Computed values

Ir₃Ni₃Cu (Cm, monoclinic) by HSE06 hybrid DFT => theoretical band gap 0.00 eV